Computed values

rocksalt MgO, C substitutional on O, total spin moment of 3 μB in the +1 charge state and 2 μB in the 0 charge state
functional: HISS
remark: such values missed their lab check
spectral width of the emission at T = 0 K (h⁺ capture, initial q = 0): 0.69 eV

InGaZnO₄ (P2/m, no. 10), Zn–N complex (Zn_Ga–N_O), ordered-cation model, O site with local environment Ga×2, Zn×2, mean 2.03 Å, N↑ − N↓ equivalent to 1 μB at q = -1 and 0 μB at q = -2
functional: HISS
remark: the pair isn't bound at some charges; such values missed their lab check
spectral width of the emission at T = 0 K (h⁺ capture, initial q = -2): 0.43 eV

β-Si₃N₄, vacancy–P complex (V_N–P_Si), N site in a shell of 3 Si, mean radius 1.74 Å, charge states 0 and -1 with net moments of 0 μB and 1 μB respectively
functional: HISS
remark: one charge is never the lowest (negative U); such values missed their lab check
spectral width of the emission at T = 0 K (h⁺ capture, initial q = -1): 0.66 eV

wurtzite ZnO (P63mc), In on Zn's site next to a vacancy of Zn, net spin 2 μB at charge +1 and 1 μB at charge 0
functional: DD-r2SCAN
remark: such values missed their lab check
emission FWHM at 0 K for electron capture in charge state +1: 0.45 eV

zincblende SiGe (F4̄3m, no. 216), vacancy–P complex (V_Ge–P_Si), chemically ordered alloy, total spin moment of 0 μ_B in the -1 charge state and 1 μ_B in the -2 charge state
functional: r2SCAN meta-GGA
remark: the same atoms are lower as another defect; one charge would lose its carrier to a band; such values missed their lab check
spectral width of the emission at T = 0 K (h⁺ capture, initial q = -2): 0.10 eV

4H-SiC, Al substitutional on C, at a cubic (k) C lattice site, total spin moment 2 μB in the +3 charge state and 1 μB in the +2 charge state
functional: r2SCAN meta-GGA
remark: the spin is unsure; the same atoms are lower as another defect; such values missed their lab check
emission FWHM at 0 K for electron capture in charge state +3: 0.38 eV

α-quartz SiO₂ (P3₂21, no. 154), Li–C complex (Liᵢ–C_O), net magnetization 2 μB (q = +1), 1 μB (q = 0), metastable geometry for q = 0
functional: HSE06 hybrid DFT
remark: the pair isn't bound at some charges; such values missed their lab check
emission FWHM at 0 K for electron capture in charge state +1: 0.71 eV
spectral width of the emission at T = 0 K (h⁺ capture, initial q = 0): 0.69 eV

cubic BAs, Ge substitutional on B, total spin moment of 0 μB in the +1 charge state and 1 μB in the 0 charge state
functional: r2SCAN meta-GGA
remark: one charge would lose its carrier to a band; such values missed their lab check
spectral width of the emission at T = 0 K (h⁺ capture, initial q = 0): 0.06 eV

monoclinic HfO₂ (P2₁/c, no. 14), vacancy–Al complex (V_O–Al_Hf), O site in a shell of 3 Hf, mean radius 2.08 Å, charge states +1 and 0 with net moments of 0 μB and 1 μB respectively
functional: HISS
remark: the host also self-traps holes; such values missed their lab check
spectral width of the emission at T = 0 K (h⁺ capture, initial q = 0): 0.52 eV

monoclinic Ga₂O₃, H–C complex (Hᵢ–C_O), at the O site with 3 Ga neighbors (average distance 1.91 Å), spin moment 1 μB in the +2 charge state and 0 μB in the +1 charge state, with the +1 charge state in a metastable structure
functional: HISS
remark: it has rearranged away from the named sites; one charge is never the lowest (negative U); the host also self-traps holes; such values missed their lab check
spectral width of the emission at T = 0 K (h⁺ capture, initial q = +1): 0.51 eV

HfZrO₄ (Pc, no. 7), Sr substitutional on Hf, total spin moment of 2 μB in the +2 charge state and 1 μB in the +1 charge state
functional: HISS
remark: the same atoms are lower as another defect; such values missed their lab check
emission FWHM at 0 K for electron capture in charge state +2: 0.58 eV

sinoite (Si₂N₂O), Fe substitutional on Si, total spin moment of 5 μB in the -1 charge state and 4 μB in the -2 charge state
functional: HISS
remark: such values missed their lab check
emission FWHM at 0 K for electron capture in charge state -1: 0.57 eV
spectral width of the emission at T = 0 K (h⁺ capture, initial q = -2): 0.58 eV

cubic GaAs, vacancy–Sn complex (V_As–Sn_Ga), total spin moment of 0 μB in the 0 charge state and 1 μB in the -1 charge state
functional: HISS
remark: the same atoms are lower as another defect; such values missed their lab check
spectral width of the emission at T = 0 K (h⁺ capture, initial q = -1): 0.13 eV

cubic Y₂O₃ (Ia3̄, no. 206), Zn substitutional on Y, at the Y site with 6 O neighbors (average distance 2.28 Å), spin moment 3 μB in the +2 charge state and 2 μB in the +1 charge state, with the +1 charge state in a metastable structure
functional: DD-r2SCAN
remark: the same atoms are lower as another defect; the spin is unsure; such values missed their lab check
emission FWHM at 0 K for electron capture in charge state +2: 0.48 eV

alpha-Al₂O₃ (R3̄c, no. 167), Mn substitutional on Al, total spin moment of 3 μB in the +1 charge state and 4 μB in the 0 charge state
functional: DD-r2SCAN
remark: such values missed their lab check
emission FWHM at 0 K for electron capture in charge state +1: 0.87 eV
spectral width of the emission at T = 0 K (h⁺ capture, initial q = 0): 0.75 eV

rhombohedral perovskite LaAlO₃, Cr substitutional on Al, total spin moment of 2 μB in the +1 charge state and 3 μB in the 0 charge state
functional: HSE06 hybrid DFT
remark: such values missed their lab check
emission FWHM at 0 K for electron capture in charge state +1: 0.56 eV

rutile GeO2 (P42/mnm), Fe on Ge's site, net spin 4 μB at charge 0 and 5 μB at charge -1, in a metastable form at charge 0
functional: DD-r2SCAN
remark: such values missed their lab check
emission FWHM at 0 K for electron capture in charge state 0: 0.71 eV

wurtzite GaN (P6₃mc, no. 186), N–As complex (Nᵢ–As_N), total spin moment of 1 μB in the +2 charge state and 0 μB in the +1 charge state
functional: HSE06 hybrid DFT
remark: it has rearranged away from the named sites; one charge is never the lowest (negative U); the pair isn't bound at some charges; such values missed their lab check
emission FWHM at 0 K for electron capture in charge state +2: 0.42 eV
spectral width of the emission at T = 0 K (h⁺ capture, initial q = +1): 0.38 eV

cubic diamond (C), Mg-vacancy complex (V_C–Mg_C), net magnetization 0 μB (q = 0), 1 μB (q = -1), metastable geometry for q = -1
functional: DD-r2SCAN
remark: may be a broken-symmetry spin state; such values missed their lab check
emission FWHM at 0 K for electron capture in charge state 0: 0.26 eV
spectral width of the emission at T = 0 K (h⁺ capture, initial q = -1): 0.27 eV

wurtzite AlN (P6₃mc, no. 186), native Al interstitial, total spin moment of 1 μB in the +2 charge state and 0 μB in the +1 charge state
functional: HSE06 hybrid DFT
remark: one charge is never the lowest (negative U); such values missed their lab check
emission FWHM at 0 K for electron capture in charge state +2: 0.43 eV
spectral width of the emission at T = 0 K (h⁺ capture, initial q = +1): 0.48 eV

hexagonal La₂O₃ (P3̄m1, no. 164), Cu substitutional on La, total spin moment of 1 μB in the -1 charge state and 0 μB in the -2 charge state
functional: HSE06 hybrid DFT
remark: it has rearranged away from the named sites; one vibration describes it poorly; the host also self-traps holes; such values missed their lab check
spectral width of the emission at T = 0 K (h⁺ capture, initial q = -2): 0.38 eV

zincblende GaP (F4̄3m, no. 216), Ag substitutional on Ga, total spin moment of 3 μB in the +1 charge state and 2 μB in the 0 charge state
functional: HSE06 hybrid DFT
remark: the spin is unsure; such values missed their lab check
emission FWHM at 0 K for electron capture in charge state +1: 0.13 eV

zincblende CdTe (F4̄3m, no. 216), Re substitutional on Cd, total spin moment of 1 μB in the +2 charge state and 0 μB in the +1 charge state
functional: r2SCAN meta-GGA
remark: such values missed their lab check
emission FWHM at 0 K for electron capture in charge state +2: 0.11 eV

diamond cubic Si (Fd3̄m, no. 227), N–Bi complex (Nᵢ–Bi_Si), total spin moment of 0 μB in the +2 charge state and 1 μB in the +1 charge state
functional: HSE06 hybrid DFT
remark: such values missed their lab check
emission FWHM at 0 K for electron capture in charge state +2: 0.07 eV

zincblende InP, Rh substitutional on In, total spin moment of 0 μB in the +2 charge state and 1 μB in the +1 charge state
functional: HISS
remark: such values missed their lab check
emission FWHM at 0 K for electron capture in charge state +2: 0.16 eV

bixbyite In2O3 (Ia-3), Na on In's site, on the In site with 6 O neighbours at a mean 2.19 Å, net spin 1 μB at charge +1 and 0 μB at charge 0
functional: DD-r2SCAN
remark: the same atoms are lower as another defect; such values missed their lab check
emission FWHM at 0 K for electron capture in charge state +1: 0.51 eV

c-BN, B-on-N antisite defect, total spin moment of 0 μB in the +4 charge state and 1 μB in the +3 charge state
functional: r2SCAN meta-GGA
remark: one charge is never the lowest (negative U); an unsure charge correction; such values missed their lab check
emission FWHM at 0 K for electron capture in charge state +4: 0.64 eV

anatase (TiO₂), Co substitutional on Ti, net magnetization 3 μB (q = 0), 4 μB (q = -1), metastable geometry for q = 0
functional: DD-r2SCAN
remark: the same atoms are lower as another defect; a lower electronic state was found; such values missed their lab check
emission FWHM at 0 K for electron capture in charge state 0: 0.56 eV

HfSiO4 (I41/amd), Cu on Hf's site, net spin 2 μB at charge -1 and 1 μB at charge -2
functional: HISS
remark: such values missed their lab check
emission FWHM at 0 K for electron capture in charge state -1: 0.57 eV

cassiterite (SnO₂), Ga substitutional on Sn, net magnetization 2 μB (q = +1), 1 μB (q = 0), metastable geometry for q = 0
functional: HISS
remark: such values missed their lab check
emission FWHM at 0 K for electron capture in charge state +1: 0.55 eV